DFT results

Compound  Symmetry  Functional  n∞  High-frequency dielectric constant  Real refractive index (589 nm)  Birefringence Δn at long wavelengths  Optical anisotropy Δn (589 nm)  Lowest photon energy with direct absorption coefficient α_dir ≥ 1 μm⁻¹ [eV]
trigonal scandium(III) telluride  P-31c, #163  r2SCAN shifted to the HSE06 gap+SOC  3.39  11.5  3.81  0.049  0.877  0.79